Calculated properties

Crystal	Space group	Case	Theory	Calculated band gap [eV]
C$_{10}$H$_{12}$As$_2$O$_8$S$_2$	P$\bar{1}$	-	rVV10	1.19
ordered WS$_{1.5}$Se$_{0.5}$	R3m	R3m order with 15% unlike pairs	HSE06+D3(BJ)	1.36